DFT results

compound & symmetry & system & functional & remark & result \\
\hline
c-Si & - & Sn–vacancy defect pair (Sn$_\text{Si}$–V$_\text{Si}$), net magnetization 1 μB (q = +1), 2 μB (q = 0) & HSE06 & it has rearranged away from the named sites; the spin is unsure & (+1/0) level relative to the valence band maximum 0.20 eV; donor ionization energy (+1/0) 0.94 eV \\
O_i in a-Ga-Zn-O (Ga:Zn = 1:1) & - & at a site where it rests at charge 0 as a peroxide ion, with O bonded to Zn at 2.10 Å, Ga at 2.25 Å, Ga at 2.27 Å, Zn at 2.34 Å, and O bonded to Zn at 1.98 Å, Zn at 2.06 Å, Zn at 2.06 Å & r2SCAN & a learned potential made the glass; not checked against measurements, and a related check on crystals missed; one site in one model & (0/-2) level relative to the valence band maximum 0.52 eV \\
bixbyite Dy$_{2}$O$_{3}$ & - & substitutional carbon on the dysprosium site, substitutional on Wyckoff letter d (multiplicity 24), surrounded by 6 oxygen atoms averaging 2.28 Å away & G0W0 from r2SCAN + r2SCAN relaxation energies & the host's gap may be too narrow; not converged with the cell's size; not checked against measurements; 4f levels left out & (+1/-1) level relative to the valence band maximum 3.73 eV \\
HfZrO4 & P-1 & Zn on Zr's site, an ordered alloy & r2SCAN with HSE06 band edges + a polaron self-interaction correction & a charge may not be stable; the host's gap may be too narrow; the carriers probably lie mostly on the host's atoms & acceptor ionization energy (0/-1) 1.17 eV; (0/-1) level's depth below the conduction band minimum 4.21 eV; (-1/-2) level relative to the valence band maximum 1.28 eV; (-1/-2) level's depth below the conduction band minimum 4.10 eV \\
monoclinic ZrO2 & P21/c & Ge on Zr's site next to a vacancy of O, in its lowest form at each charge & DD-r2SCAN & not checked against measurements & acceptor ionization energy (0/-1) 4.52 eV; pressure coefficient of the energy separation from the VBM up to the (0/-1) level 14 meV/GPa; pressure dependence of the (0/-1) level depth below E$_C$, d(E$_C$ − E$_T$)/dP -12 meV/GPa \\
sinoite (Si$_2$N$_2$O) & - & N monovacancy (V$_\text{N}$), net magnetization 0 μB (q = +3), 1 μB (q = +2) & r2SCAN & the same atoms are lower as another defect; one charge is never the lowest (negative U); this method missed its lab check & (+3/+2) level relative to the valence band maximum 0.04 eV; (+3/+2) level's depth below the conduction band minimum 5.59 eV \\
interstitial Co inside the layer in free-standing monolayer 2H-MoTe2 & - & - & rev-vdW-DF2 & such values missed their lab check & acceptor ionization energy (0/-1) 0.78 eV; (0/-1) level's depth below the conduction band minimum 0.33 eV; vacuum-aligned ε(0/-1) -4.30 eV; (-1/-2) level relative to the valence band maximum 2.26 eV; (-1/-2) level's depth below the conduction band minimum -1.15 eV; vacuum-aligned ε(-1/-2) -2.82 eV \\
zinc-blende BP & - & interstitial Al (Al$_\text{i}$) & r2SCAN with HSE06 band edges & a lower state may be missing; may be too deep; a charge may not be stable; only probably shallow & (+1/0) level relative to the valence band maximum 1.68 eV; donor ionization energy (+1/0) 0.28 eV \\
interstitial Mo in amorphous Ga$_2$O$_3$ & - & averaged over the lowest-energy site in each cell & HSE06 on r2SCAN geometries & not checked against measurements; a learned potential made the glass; an electronic state is unsure & (+4/+3) level relative to the valence band maximum 2.03 eV \\
Si$_2$CN$_4$ & Aea2, no. 41 & substitutional P impurity at the N site (P$_\text{N}$), 8b site, CN = 1 (C), d$_{avg}$ = 1.21 Å & r2SCAN with HSE06 band edges & the host's gap may be too narrow & (+2/+1) level relative to the valence band maximum 0.87 eV; (+2/+1) level's depth below the conduction band minimum 4.91 eV; (+1/0) level relative to the valence band maximum 1.20 eV; donor ionization energy (+1/0) 4.58 eV \\
interstitial Al in amorphous Si$_4$O$_5$N$_2$ & - & averaged over the lowest-energy site in each cell & HSE06 on r2SCAN geometries & not checked against measurements; a learned potential made the glass & (+3/+1) level relative to the valence band maximum 0.78 eV \\
m-HfO$_2$ & - & substitutional B impurity at the Hf site (B$_\text{Hf}$), global-minimum configuration found for each charge state & DD-r2SCAN & not checked against measurements & acceptor ionization energy (0/-1) 1.32 eV; pressure coefficient of the energy separation from the VBM up to the (0/-1) level 8 meV/GPa; pressure dependence of the (0/-1) level depth below E$_C$, d(E$_C$ − E$_T$)/dP 0 meV/GPa \\
CaF2 & Fm-3m & O on F's site next to interstitial H, in its lowest form at each charge & r2SCAN & the pair may not be bound; one charge would lose its carrier to a band; not checked against measurements & (+2/+1) level relative to the valence band maximum -0.05 eV; pressure coefficient of the energy separation from the VBM up to the (+2/+1) level -56 meV/GPa; pressure dependence of the (+2/+1) level depth below E$_C$, d(E$_C$ − E$_T$)/dP 124 meV/GPa \\
sapphire (Al$_2$O$_3$) & - & interstitial Rh (Rh$_\text{i}$), net magnetization 1 μB (q = 0), 0 μB (q = -1) & HISS & this method missed its lab check & acceptor ionization energy (0/-1) 6.80 eV; (0/-1) level's depth below the conduction band minimum 2.65 eV \\
wurtzite AlN & - & substitutional Hf impurity at the Al site (Hf$_\text{Al}$) & HSE06 & spin-orbit coupling matters here, and is left out; less sure for a partly filled d or f shell; a lower state may be missing; a charge may not be stable; the host's gap may be too narrow; this method missed its lab check & acceptor ionization energy (0/-1) 5.56 eV; (0/-1) level's depth below the conduction band minimum 0.04 eV \\
Al$_7$BN$_8$ & Cm, no. 8 & interstitial O (O$_\text{i}$), ordered alloy & DD-RSH-CAM & a lower state may be missing; the guest may have taken a host atom's site; this method missed its lab check & (+2/+1) level relative to the valence band maximum 1.61 eV; (+2/+1) level's depth below the conduction band minimum 4.31 eV; (+1/0) level relative to the valence band maximum 2.44 eV; donor ionization energy (+1/0) 3.48 eV; (0/-2) level relative to the valence band maximum 3.69 eV; (0/-2) level's depth below the conduction band minimum 2.22 eV \\